TiN (titanium nitride) (space group Fm-3m, #225), ordered alloy with S substituting for 1 of 8 N atoms, neutral Ti8N7S cell of symmetry Fm-3m by DFT (r2SCAN) (remark: good to about 1 Å³) -> misfit volume per S solute atom with respect to the pure host 11.6 Å3